Relaxed structures from a DFT study of an adatom of N on free-standing monolayer 1T-ZrS2

They can include metastable forms and reference structures, such as a clean host or a free molecule. Learned potentials proposed many of the starting structures, and made any amorphous part.

A slab (NS72Zr36, charge -1), relaxed in r2SCAN+rVV10:
109
Lattice="22.0701 0 0 -11.035 19.1132 0 0 0 19" pbc="T T F"
S 1.885 1.088 7.578
S 5.541 1.058 7.635
S 3.687 4.269 7.637
S 9.219 1.061 7.691
S 20.096 1.094 7.695
S -0.029 4.265 7.674
S 7.385 4.263 7.664
S 11.069 4.258 7.731
S -1.868 7.434 7.747
S 1.827 7.447 7.693
S 5.528 7.452 7.692
S 9.223 7.456 7.731
S -0.014 10.618 7.733
S 3.677 10.636 7.731
S -5.531 13.778 7.746
S -1.846 13.791 7.732
S 10.996 16.856 7.695
S -7.356 16.955 7.673
S -3.672 16.971 7.691
S 0.015 16.98 7.73
S 12.898 1.062 7.756
S 14.751 4.236 7.798
S 18.357 4.253 7.782
S 12.898 7.446 7.782
S 16.55 7.432 7.793
S -3.696 10.608 7.762
S 7.369 10.638 7.756
S 14.712 10.616 7.792
S 11.044 10.656 7.797
S 1.844 13.806 7.758
S 5.516 13.844 7.81
S 12.862 13.771 7.781
S 3.712 16.968 7.81
S 16.658 1.007 7.905
S 9.201 13.923 7.904
S 7.367 16.996 7.981
Zr 10.953 19.066 8.917
Zr 3.65 0.003 9.063
Zr 7.353 0.003 9.103
Zr -1.815 3.166 9.149
Zr 1.829 3.158 9.061
Zr 5.516 3.184 9.059
Zr 9.201 3.184 9.125
Zr 0.004 6.365 9.147
Zr 3.679 6.365 9.107
Zr 7.357 6.376 9.125
Zr -5.521 15.932 9.146
Zr -9.201 15.958 9.146
Zr 12.888 3.178 9.198
Zr 11.041 6.374 9.183
Zr 14.725 6.362 9.235
Zr 18.395 6.354 9.231
Zr -1.842 9.551 9.188
Zr 1.841 9.553 9.158
Zr 5.523 9.569 9.164
Zr 9.196 9.572 9.197
Zr 12.872 9.57 9.234
Zr 16.55 9.554 9.233
Zr -3.683 12.742 9.187
Zr 0.001 12.742 9.176
Zr 3.684 12.737 9.21
Zr 7.375 12.783 9.212
Zr 14.701 12.753 9.231
Zr -1.841 15.931 9.156
Zr 1.837 15.934 9.21
Zr 0.014 19.111 9.164
Zr 3.722 19.109 9.212
Zr 16.576 3.141 9.258
Zr 11.009 12.784 9.258
Zr 5.509 15.924 9.35
Zr 9.204 16.087 9.521
Zr 7.501 19.039 9.521
N 9.517 18.235 10.103
S 0.04 2.08 10.496
S 3.681 2.125 10.504
S 7.339 2.13 10.538
S 1.857 5.283 10.539
S 5.515 5.289 10.539
S -9.213 18.107 10.495
S -5.53 18.079 10.537
S 11.012 2.125 10.602
S -1.801 5.303 10.615
S 9.179 5.299 10.583
S 12.86 5.304 10.645
S 0.011 8.482 10.604
S 3.676 8.47 10.579
S 7.347 8.473 10.602
S 11.024 8.484 10.645
S 5.498 11.645 10.636
S -1.839 11.68 10.624
S 1.821 11.659 10.621
S -7.342 14.902 10.614
S -3.683 14.882 10.602
S -0.028 14.861 10.62
S -1.862 18.061 10.578
S 1.799 18.052 10.636
S 14.697 2.127 10.672
S 18.464 2.175 10.731
S 16.561 5.312 10.683
S -3.664 8.5 10.656
S 14.713 8.495 10.674
S -5.505 11.69 10.656
S 9.191 11.664 10.671
S 12.881 11.685 10.682
S 3.613 14.828 10.693
S 11.116 14.902 10.731
S 7.276 14.756 10.77
S 5.383 18.036 10.77
S 8.608 17.712 11.422

A slab (NS72Zr36, charge -1), relaxed in HSE06:
109
Lattice="22.0655 0 0 -11.0328 19.1093 0 0 0 19" pbc="T T F"
S 1.878 1.084 7.591
S 5.539 1.058 7.639
S 3.686 4.268 7.64
S 9.216 1.061 7.691
S 20.096 1.092 7.713
S -0.031 4.264 7.682
S 7.383 4.263 7.664
S 11.067 4.259 7.728
S 1.826 7.447 7.698
S 5.526 7.45 7.692
S 9.221 7.456 7.728
S -0.014 10.617 7.74
S 3.675 10.634 7.733
S -1.845 13.788 7.74
S 10.993 16.856 7.714
S -7.355 16.951 7.682
S -3.671 16.967 7.697
S 0.015 16.975 7.732
S 12.895 1.062 7.752
S 14.752 4.236 7.796
S 18.357 4.251 7.788
S -1.866 7.434 7.753
S 12.897 7.446 7.78
S 16.549 7.431 7.794
S -3.693 10.607 7.768
S 7.368 10.637 7.754
S 14.71 10.616 7.794
S 11.044 10.658 7.798
S -5.527 13.776 7.753
S 1.842 13.803 7.761
S 5.514 13.844 7.812
S 12.86 13.772 7.789
S 3.714 16.962 7.811
S 16.66 1.007 7.909
S 9.202 13.926 7.911
S 7.367 16.992 7.988
Zr 10.945 19.059 8.944
Zr 3.649 0.004 9.06
Zr 7.352 0.004 9.1
Zr 1.829 3.157 9.059
Zr 5.514 3.183 9.054
Zr 9.199 3.183 9.116
Zr 0.005 6.367 9.147
Zr 3.68 6.365 9.102
Zr 7.356 6.375 9.116
Zr -5.517 15.929 9.147
Zr 11.049 -0.002 9.156
Zr -1.814 3.168 9.154
Zr 12.885 3.178 9.185
Zr 11.039 6.374 9.173
Zr 14.722 6.361 9.227
Zr 18.392 6.353 9.228
Zr -1.841 9.551 9.188
Zr 1.843 9.553 9.156
Zr 5.523 9.569 9.156
Zr 9.194 9.571 9.187
Zr 12.87 9.569 9.227
Zr 16.547 9.553 9.229
Zr -3.681 12.739 9.188
Zr 0.002 12.741 9.175
Zr 3.685 12.736 9.204
Zr 7.376 12.783 9.205
Zr 14.698 12.751 9.229
Zr -1.839 15.929 9.155
Zr 1.839 15.932 9.205
Zr -9.197 15.955 9.153
Zr 3.725 19.106 9.202
Zr 16.574 3.14 9.253
Zr 11.007 12.783 9.257
Zr 5.51 15.922 9.348
Zr 9.202 16.088 9.524
Zr 7.503 19.034 9.523
N 9.508 18.23 10.111
S 0.043 2.087 10.496
S 3.682 2.126 10.494
S 7.34 2.132 10.525
S 1.859 5.284 10.529
S 5.516 5.29 10.526
S -9.203 18.102 10.496
S -5.527 18.077 10.528
S 11.012 2.126 10.585
S -1.801 5.306 10.608
S 9.178 5.299 10.567
S 12.858 5.303 10.628
S -3.664 8.499 10.647
S 0.013 8.482 10.596
S 3.678 8.47 10.567
S 7.347 8.473 10.586
S 11.022 8.483 10.628
S 5.498 11.642 10.621
S -5.504 11.686 10.647
S -1.837 11.679 10.617
S 1.823 11.657 10.611
S -7.337 14.896 10.608
S -3.68 14.88 10.596
S -0.025 14.86 10.611
S -1.859 18.059 10.566
S 1.799 18.051 10.62
S 14.693 2.127 10.655
S 18.458 2.178 10.726
S 16.556 5.313 10.67
S 14.709 8.492 10.66
S 9.188 11.661 10.657
S 12.88 11.681 10.671
S 3.612 14.825 10.681
S 11.116 14.897 10.728
S 7.273 14.748 10.76
S 5.378 18.035 10.759
S 8.587 17.697 11.409

A slab (NS72Zr36, charge -2, net moment 1 μB), relaxed in r2SCAN+rVV10:
109
Lattice="22.0701 0 0 -11.035 19.1132 0 0 0 19" pbc="T T F"
S 9.18 13.783 7.639
S 12.884 13.783 7.64
S 11.031 16.933 7.58
S 1.93 1.155 7.692
S 20.133 1.156 7.693
S 9.188 7.398 7.734
S 12.878 7.397 7.733
S -3.669 10.61 7.722
S 3.662 10.61 7.722
S 7.345 10.599 7.695
S 11.032 10.585 7.666
S 14.719 10.599 7.695
S -5.505 13.805 7.688
S -1.836 13.814 7.726
S 1.829 13.814 7.725
S 5.499 13.805 7.689
S -7.333 17.003 7.67
S -3.668 17.012 7.741
S -0.004 17.008 7.749
S 3.661 17.011 7.741
S 7.326 17.003 7.67
S 5.534 1.086 7.778
S 9.193 1.064 7.786
S 12.871 1.064 7.787
S 16.529 1.086 7.778
S 7.326 4.22 7.792
S 11.033 4.22 7.782
S 14.739 4.22 7.793
S -1.81 7.414 7.801
S 1.804 7.414 7.802
S 5.505 7.412 7.754
S 16.559 7.411 7.754
S -0.003 10.613 7.752
S 3.577 4.182 7.9
S 18.489 4.18 7.901
S -0.003 4.233 7.972
Zr -0.004 0.083 8.917
Zr 9.19 9.553 9.135
Zr 12.874 9.553 9.135
Zr 7.359 12.738 9.111
Zr 11.032 12.739 9.071
Zr 14.705 12.738 9.111
Zr -5.524 15.918 9.145
Zr 5.517 15.918 9.144
Zr 9.209 15.941 9.068
Zr 12.854 15.941 9.068
Zr -7.387 19.093 9.149
Zr 7.38 19.094 9.149
Zr 7.338 -0.001 9.225
Zr 14.725 -0.001 9.225
Zr 9.181 3.177 9.234
Zr 12.884 3.177 9.235
Zr -3.655 6.334 9.211
Zr 3.65 6.334 9.213
Zr 7.342 6.365 9.201
Zr 11.032 6.364 9.19
Zr 14.723 6.365 9.202
Zr -5.511 9.545 9.166
Zr 5.505 9.544 9.167
Zr -1.849 9.555 9.207
Zr 1.842 9.554 9.207
Zr -3.685 12.737 9.156
Zr -0.003 12.737 9.171
Zr 3.678 12.737 9.157
Zr -1.845 15.924 9.182
Zr 1.838 15.924 9.183
Zr -0.003 19.109 9.227
Zr 5.468 3.186 9.254
Zr 16.597 3.186 9.254
Zr -0.003 6.382 9.338
Zr -1.706 3.094 9.517
Zr 1.701 3.094 9.514
N -0.002 1.751 10.096
S -7.389 14.858 10.544
S 7.382 14.858 10.544
S 11.032 14.858 10.518
S -9.257 18.034 10.5
S 9.25 18.034 10.5
S 12.869 5.316 10.65
S -3.701 8.522 10.636
S 3.695 8.522 10.637
S 7.364 8.506 10.614
S 11.032 8.506 10.594
S 14.7 8.506 10.614
S -5.539 11.688 10.585
S -1.851 11.7 10.623
S 1.844 11.699 10.622
S 5.532 11.688 10.585
S 9.205 11.685 10.552
S 12.858 11.685 10.553
S -3.697 14.857 10.609
S -0.004 14.859 10.621
S 3.69 14.856 10.609
S -5.543 18.016 10.615
S 5.536 18.015 10.615
S 3.682 2.032 10.731
S 18.383 2.032 10.733
S 7.352 2.108 10.68
S 11.032 2.116 10.676
S 14.712 2.108 10.68
S 5.524 5.315 10.673
S 9.195 5.316 10.65
S 16.541 5.314 10.674
S -0.003 8.564 10.694
S -1.845 18.03 10.653
S 1.838 18.03 10.654
S -1.894 5.429 10.767
S 1.887 5.427 10.767
S -0.001 2.796 11.42

A slab (NS72Zr36, net moment 1 μB), relaxed in r2SCAN+rVV10:
109
Lattice="22.0701 0 0 -11.035 19.1132 0 0 0 19" pbc="T T F"
S 1.871 1.041 7.513
S 5.539 1.07 7.632
S 3.69 4.263 7.619
S -7.352 16.968 7.632
S 11.027 16.975 7.622
S 9.208 1.067 7.676
S 12.881 1.066 7.704
S 16.541 1.069 7.698
S 20.176 1.134 7.691
S 14.718 4.249 7.713
S -0.091 4.259 7.688
S 7.359 4.254 7.676
S 11.041 4.251 7.699
S -1.851 7.439 7.695
S 1.84 7.433 7.689
S 5.507 7.429 7.695
S 9.196 7.437 7.7
S 12.878 7.431 7.708
S 16.553 7.428 7.712
S -3.678 10.612 7.702
S -0.006 10.615 7.699
S 3.68 10.617 7.698
S 7.356 10.62 7.702
S 11.032 10.618 7.7
S 14.713 10.613 7.698
S -5.515 13.792 7.675
S -1.838 13.798 7.688
S 1.841 13.804 7.695
S 5.52 13.805 7.699
S 9.195 13.817 7.697
S 12.869 13.8 7.676
S -3.668 16.984 7.662
S 0.007 16.992 7.689
S 3.679 16.998 7.701
S 7.358 16.99 7.693
S 18.47 4.201 7.796
Zr 0.011 0.024 8.943
Zr 1.824 3.164 8.935
Zr -7.348 19.109 9.037
Zr 7.363 -0.001 9.093
Zr 11.04 0.003 9.133
Zr 18.398 0.008 9.112
Zr 5.512 3.175 9.096
Zr 9.199 3.188 9.121
Zr 16.584 3.196 9.135
Zr 18.398 6.338 9.133
Zr -0.005 6.363 9.108
Zr 3.668 6.365 9.136
Zr 7.352 6.367 9.126
Zr 11.035 6.37 9.141
Zr -5.51 9.548 9.149
Zr 1.83 9.556 9.131
Zr 5.515 9.554 9.137
Zr 9.196 9.557 9.145
Zr 12.876 9.558 9.14
Zr -7.356 12.74 9.12
Zr -3.678 12.738 9.131
Zr -0.001 12.74 9.132
Zr 3.678 12.743 9.135
Zr 7.357 12.745 9.139
Zr 11.037 12.748 9.127
Zr -9.189 15.938 9.094
Zr -5.513 15.924 9.093
Zr -1.835 15.926 9.12
Zr 1.841 15.93 9.134
Zr 5.513 15.937 9.134
Zr 9.196 15.94 9.138
Zr 14.719 0.011 9.159
Zr 12.886 3.183 9.152
Zr 14.717 6.369 9.157
Zr -1.846 9.547 9.155
Zr -1.733 3.124 9.41
N 0.143 2.04 9.975
S 3.616 2.121 10.469
S 7.335 2.118 10.541
S 1.824 5.21 10.512
S -7.362 14.887 10.541
S -9.222 18.106 10.471
S -5.541 18.065 10.512
S 9.273 18.114 10.517
S 11.022 2.123 10.574
S 14.71 2.126 10.59
S 18.336 2.068 10.632
S 5.504 5.285 10.553
S 9.186 5.304 10.571
S 12.868 5.311 10.589
S 16.554 5.31 10.594
S -1.818 5.387 10.629
S -3.681 8.497 10.587
S 0.008 8.488 10.572
S 3.672 8.476 10.572
S 7.351 8.488 10.575
S 11.033 8.497 10.581
S 14.71 8.501 10.587
S -5.523 11.692 10.572
S -1.841 11.688 10.577
S 1.839 11.679 10.574
S 5.519 11.68 10.577
S 9.2 11.689 10.576
S 12.875 11.693 10.57
S -3.688 14.877 10.554
S -0.005 14.868 10.568
S 3.68 14.867 10.575
S 7.37 14.881 10.574
S 11.051 14.89 10.555
S 1.831 18.049 10.579
S 5.527 18.048 10.575
S -1.854 18.054 10.555
S -0.409 2.366 11.487

A slab (NS72Zr36, net moment 1 μB), relaxed in HSE06:
109
Lattice="22.0655 0 0 -11.0328 19.1093 0 0 0 19" pbc="T T F"
S 1.873 1.041 7.525
S 5.532 1.069 7.638
S 3.686 4.256 7.625
S -7.352 16.968 7.639
S 11.029 16.975 7.625
S 9.2 1.066 7.667
S 12.876 1.064 7.681
S 16.543 1.067 7.676
S 20.18 1.132 7.688
S 11.033 4.249 7.681
S 14.716 4.246 7.687
S -0.085 4.255 7.687
S 7.351 4.251 7.672
S -1.846 7.436 7.679
S 1.842 7.429 7.681
S 5.506 7.425 7.688
S 9.189 7.435 7.687
S 12.872 7.432 7.685
S 16.552 7.429 7.688
S -3.677 10.613 7.684
S -0.004 10.613 7.683
S 3.68 10.613 7.685
S 7.354 10.617 7.691
S 11.028 10.619 7.688
S 14.709 10.616 7.683
S -5.516 13.794 7.669
S -1.839 13.797 7.674
S 1.841 13.8 7.677
S 5.521 13.8 7.684
S 9.195 13.814 7.688
S 12.867 13.802 7.673
S -3.672 16.983 7.66
S 0.003 16.988 7.672
S 3.68 16.992 7.68
S 7.36 16.986 7.68
S 18.475 4.197 7.781
Zr 0.011 0.025 8.947
Zr 1.82 3.162 8.944
Zr -7.345 19.105 9.041
Zr 7.362 -0.001 9.087
Zr 11.038 0.003 9.108
Zr 14.716 0.011 9.126
Zr 18.394 0.008 9.092
Zr 5.509 3.175 9.091
Zr 9.197 3.187 9.104
Zr 12.884 3.182 9.119
Zr 16.583 3.196 9.104
Zr 18.395 6.336 9.105
Zr -0.004 6.362 9.094
Zr 3.668 6.363 9.122
Zr 7.351 6.365 9.112
Zr 11.033 6.368 9.114
Zr 14.713 6.368 9.121
Zr -5.508 9.545 9.122
Zr -1.845 9.546 9.129
Zr 1.83 9.555 9.112
Zr 5.514 9.552 9.12
Zr 9.194 9.554 9.125
Zr 12.873 9.555 9.115
Zr -7.355 12.736 9.106
Zr -3.677 12.735 9.111
Zr -0.001 12.738 9.108
Zr 3.678 12.74 9.11
Zr 7.355 12.742 9.12
Zr 11.035 12.745 9.113
Zr -9.187 15.934 9.091
Zr -5.512 15.92 9.088
Zr -1.835 15.923 9.1
Zr 1.841 15.927 9.107
Zr 5.512 15.934 9.11
Zr 9.195 15.935 9.121
Zr -1.728 3.122 9.399
N 0.135 2.046 9.974
S 3.618 2.122 10.465
S 7.34 2.118 10.525
S 11.025 2.123 10.541
S 14.707 2.125 10.55
S 1.824 5.217 10.498
S 5.505 5.288 10.537
S 9.189 5.303 10.544
S 12.869 5.309 10.549
S 0.006 8.491 10.545
S 3.67 8.478 10.548
S -5.52 11.686 10.544
S -1.84 11.685 10.547
S 1.839 11.678 10.544
S 5.516 11.679 10.55
S 12.873 11.685 10.546
S -7.359 14.88 10.526
S -3.683 14.871 10.532
S -0.002 14.865 10.538
S 3.678 14.864 10.542
S 7.365 14.878 10.547
S 11.045 14.884 10.537
S -1.847 18.05 10.531
S 1.833 18.046 10.544
S 5.521 18.045 10.543
S -9.221 18.099 10.465
S -5.535 18.06 10.503
S 9.264 18.106 10.499
S 18.326 2.067 10.603
S 16.548 5.309 10.554
S -1.821 5.391 10.603
S -3.681 8.495 10.552
S 7.351 8.488 10.551
S 11.033 8.493 10.55
S 14.708 8.495 10.55
S 9.197 11.685 10.551
S -0.427 2.372 11.475

A slab (NS72Zr36, charge +2, net moment 1 μB), relaxed in HSE06:
109
Lattice="22.0655 0 0 -11.0328 19.1093 0 0 0 19" pbc="T T F"
S 2.011 1.121 7.822
S 20.053 1.122 7.82
S 0 4.317 7.898
S 11.032 16.956 7.907
S 3.793 4.276 8.044
S 18.271 4.277 8.043
S -1.878 7.48 8.02
S 1.877 7.479 8.021
S 9.179 13.674 7.984
S 12.885 13.674 7.984
S 5.606 1.085 8.147
S 16.458 1.086 8.145
S 5.575 7.428 8.123
S 16.489 7.429 8.122
S 11.032 10.516 8.099
S -3.701 10.641 8.102
S 3.7 10.641 8.103
S 7.368 10.583 8.118
S 14.697 10.583 8.118
S 0 10.667 8.09
S -5.518 13.804 8.105
S 5.517 13.804 8.105
S -7.367 17.019 8.068
S 7.366 17.019 8.067
S 7.397 4.218 8.241
S 14.667 4.218 8.24
S 9.212 7.373 8.201
S 12.852 7.373 8.201
S -1.838 13.845 8.156
S 1.837 13.845 8.156
S -3.659 17.039 8.209
S 3.658 17.038 8.209
S 9.195 1.063 8.307
S 12.869 1.063 8.306
S 11.032 4.208 8.301
S -0.001 17.029 8.251
Zr -0.002 0.219 8.873
Zr -1.856 3.281 9.32
Zr 1.854 3.28 9.321
Zr 9.201 15.758 9.276
Zr 12.863 15.757 9.276
Zr 3.797 0.084 9.403
Zr 18.267 0.085 9.399
Zr -0.001 6.427 9.378
Zr -3.681 6.406 9.478
Zr 3.679 6.405 9.479
Zr -5.51 9.545 9.546
Zr 5.509 9.544 9.546
Zr -1.839 9.583 9.496
Zr 1.838 9.582 9.496
Zr 11.032 12.632 9.481
Zr -3.673 12.748 9.55
Zr 7.326 12.684 9.537
Zr 14.738 12.684 9.537
Zr -5.529 15.913 9.52
Zr 5.528 15.914 9.52
Zr 5.53 3.24 9.645
Zr 16.534 3.24 9.644
Zr 7.364 6.372 9.636
Zr 14.7 6.373 9.636
Zr 9.189 9.514 9.585
Zr 12.875 9.514 9.584
Zr 3.672 12.748 9.55
Zr -0.001 12.75 9.575
Zr -1.843 15.917 9.635
Zr 1.842 15.917 9.635
Zr 11.032 0.001 9.732
Zr 11.032 6.351 9.696
Zr -3.644 19.099 9.734
Zr 3.643 19.099 9.733
Zr 9.197 3.186 9.754
Zr 12.868 3.186 9.754
S -0.001 2.089 10.602
N 11.035 18.256 10.656
S -1.802 5.291 10.828
S 1.8 5.291 10.829
S 11.032 14.825 10.774
S 3.562 2.104 10.876
S 18.503 2.104 10.874
S -3.656 8.49 10.945
S -0.001 8.471 10.891
S 3.654 8.49 10.945
S -7.453 14.888 10.882
S 7.452 14.888 10.882
S 5.45 5.336 11.022
S 16.614 5.336 11.021
S 7.335 8.51 11.025
S 14.729 8.51 11.025
S -5.527 11.683 10.982
S -1.849 11.668 10.975
S 1.848 11.668 10.975
S 5.526 11.683 10.982
S 9.205 11.684 10.959
S 12.86 11.684 10.959
S 0 14.844 11.05
S -3.74 14.861 11.003
S 3.739 14.861 11.003
S -5.661 18.054 10.987
S 5.66 18.055 10.985
S 7.292 2.129 11.124
S 14.772 2.129 11.123
S 9.169 5.335 11.129
S 12.895 5.335 11.129
S 11.032 8.519 11.052
S 9.51 17.808 11.15
S -1.862 18.016 11.14
S 1.861 18.016 11.139
S 11.032 2.114 11.18
S -9.506 17.808 11.15

A slab (NS72Zr36, charge +2, net moment 1 μB), relaxed in HSE06:
109
Lattice="22.0655 0 0 -11.0328 19.1093 0 0 0 19" pbc="T T F"
S 1.835 1.132 7.64
S 20.187 1.146 7.62
S 10.999 16.846 7.607
S 16.474 1.087 7.703
S 3.843 4.382 7.74
S 7.353 16.922 7.736
S -7.333 16.964 7.692
S 5.561 1.122 7.769
S 9.208 1.104 7.83
S 12.854 1.086 7.825
S 18.329 4.286 7.825
S 12.841 13.726 7.829
S -5.515 13.752 7.818
S -3.655 16.978 7.773
S 0.003 16.978 7.821
S 3.659 16.971 7.807
S -0.028 4.167 7.909
S 7.38 4.307 7.915
S 11.014 4.296 7.907
S 14.657 4.288 7.855
S -1.841 7.392 7.929
S 1.857 7.421 7.947
S 16.548 7.417 7.93
S -3.673 10.57 7.9
S 0.006 10.579 7.915
S 14.691 10.58 7.911
S -1.826 13.764 7.852
S 1.848 13.763 7.882
S 5.535 13.759 7.906
S 9.179 13.813 7.93
S 5.544 7.463 7.985
S 9.19 7.466 7.999
S 12.848 7.452 7.956
S 3.699 10.597 7.962
S 7.369 10.629 7.999
S 11.008 10.621 7.979
Zr 11.028 18.988 8.772
Zr 2.106 3.323 8.946
Zr 18.297 -0.001 8.956
Zr -9.151 15.895 9.123
Zr -7.334 19.098 9.087
Zr 16.46 3.203 9.239
Zr 20.053 3.186 9.172
Zr -5.498 15.908 9.174
Zr -1.836 15.908 9.244
Zr 5.484 15.923 9.227
Zr -3.668 19.088 9.192
Zr -0.018 19.1 9.247
Zr 3.626 19.094 9.23
Zr 5.626 3.178 9.318
Zr 9.225 3.194 9.325
Zr 12.846 3.189 9.3
Zr 0.001 6.339 9.338
Zr -1.834 9.539 9.348
Zr 16.54 9.56 9.345
Zr -7.349 12.73 9.284
Zr -3.673 12.725 9.282
Zr -0.005 12.73 9.322
Zr 1.823 15.908 9.261
Zr 9.179 15.955 9.279
Zr 7.377 6.392 9.436
Zr 11.03 6.387 9.41
Zr 14.684 6.389 9.363
Zr 18.363 6.397 9.383
Zr 3.725 6.459 9.414
Zr 1.826 9.558 9.363
Zr 5.539 9.594 9.428
Zr 12.865 9.568 9.401
Zr 3.669 12.74 9.353
Zr 7.358 12.761 9.403
Zr 11.029 12.753 9.372
Zr 9.202 9.572 9.455
N 9.278 18.137 10.041
S -9.286 18.095 10.418
S 3.593 2.117 10.545
S 18.314 2.018 10.568
S -7.372 14.923 10.626
S -5.574 18.064 10.582
S 5.597 18.104 10.579
S 7.352 2.071 10.72
S 11.034 2.091 10.729
S 14.709 2.091 10.686
S -1.845 5.182 10.722
S 1.869 5.151 10.659
S 16.535 5.244 10.748
S -5.518 11.701 10.738
S -1.851 11.677 10.748
S -3.705 14.886 10.664
S -0.011 14.88 10.71
S 3.688 14.913 10.716
S 7.375 14.985 10.732
S 11.05 14.999 10.675
S -1.862 18.045 10.664
S 1.844 18.051 10.681
S 5.514 5.263 10.794
S 9.205 5.275 10.821
S 12.881 5.275 10.787
S -0.005 8.438 10.782
S -3.679 8.478 10.794
S 3.664 8.498 10.843
S 14.721 8.492 10.802
S 1.826 11.685 10.78
S 5.511 11.725 10.832
S 9.207 11.739 10.841
S 12.891 11.731 10.782
S -0.427 1.549 10.885
S 7.354 8.505 10.872
S 11.05 8.501 10.855
S 9.587 18.931 11.393

A slab (NS72Zr36, charge +1, net moment 2 μB), relaxed in HSE06:
109
Lattice="22.0655 0 0 -11.0328 19.1093 0 0 0 19" pbc="T T F"
S 1.832 1.084 7.485
S -7.348 16.983 7.485
S 11.011 16.983 7.485
S 5.539 1.084 7.559
S 20.187 1.086 7.56
S 7.357 4.247 7.65
S -0.033 4.259 7.597
S 3.694 4.258 7.595
S -1.861 7.433 7.638
S 1.83 7.437 7.616
S 5.523 7.432 7.633
S -3.696 10.611 7.638
S -0.013 10.619 7.627
S 3.673 10.619 7.625
S 7.358 10.61 7.633
S -5.531 13.781 7.597
S -1.847 13.806 7.617
S 1.83 13.811 7.626
S 5.507 13.806 7.614
S 9.193 13.781 7.595
S 12.865 13.769 7.559
S -3.667 17.009 7.597
S -0.005 17.005 7.637
S 3.665 17.005 7.637
S 7.329 17.009 7.596
S 9.187 1.076 7.652
S 12.863 1.078 7.667
S 16.539 1.076 7.654
S 18.371 4.248 7.655
S 11.029 4.252 7.684
S 14.699 4.253 7.686
S 9.197 7.429 7.663
S 12.865 7.431 7.684
S 16.531 7.43 7.668
S 11.034 10.614 7.65
S 14.695 10.614 7.653
Zr 3.712 0.028 8.85
Zr 22.02 0.027 8.845
Zr 12.865 15.879 8.847
Zr 1.831 3.197 8.969
Zr -0.005 6.381 9.046
Zr 3.666 6.382 9.042
Zr -3.678 12.744 9.047
Zr 7.34 12.744 9.041
Zr -5.518 15.925 8.968
Zr -1.843 15.923 9.046
Zr 5.505 15.923 9.044
Zr 9.181 15.925 8.968
Zr 7.368 -0.002 9.065
Zr 11.032 0.005 9.087
Zr 14.699 0.006 9.087
Zr -1.849 3.208 9.067
Zr 5.513 3.21 9.063
Zr 9.189 3.191 9.105
Zr 12.865 3.191 9.121
Zr 16.541 3.19 9.107
Zr 7.351 6.379 9.082
Zr 11.028 6.373 9.119
Zr 14.701 6.372 9.122
Zr 18.377 6.377 9.088
Zr -1.846 9.56 9.065
Zr 1.831 9.563 9.054
Zr 5.507 9.561 9.06
Zr 9.184 9.554 9.082
Zr 12.864 9.556 9.105
Zr 16.544 9.552 9.088
Zr -7.347 12.729 9.066
Zr -0.005 12.743 9.056
Zr 3.667 12.743 9.053
Zr 11.009 12.73 9.063
Zr 1.831 15.928 9.064
Zr 7.331 19.107 9.066
N -9.204 18.055 9.954
S 0.031 2.045 10.4
S 3.633 2.047 10.4
S -7.416 14.942 10.401
S 11.077 14.94 10.399
S -5.614 18.061 10.402
S 9.277 18.06 10.399
S 7.317 2.112 10.501
S 11.015 2.116 10.536
S 14.71 2.116 10.537
S 18.411 2.11 10.503
S -1.826 5.298 10.5
S 1.832 5.274 10.452
S 5.489 5.298 10.496
S 9.171 5.312 10.533
S 16.556 5.311 10.538
S -3.678 8.502 10.515
S -0.003 8.49 10.488
S 3.667 8.489 10.485
S 7.34 8.501 10.509
S 11.018 8.511 10.534
S 14.708 8.511 10.537
S -5.528 11.709 10.5
S -1.852 11.691 10.489
S 1.832 11.683 10.488
S 5.514 11.69 10.485
S 9.189 11.707 10.496
S 12.863 11.716 10.501
S -3.721 14.888 10.454
S -0.017 14.868 10.488
S 3.679 14.868 10.487
S 7.382 14.886 10.451
S -1.872 18.043 10.499
S 1.83 18.044 10.513
S 5.532 18.042 10.499
S 12.862 5.313 10.554
S -9.193 18.048 11.515
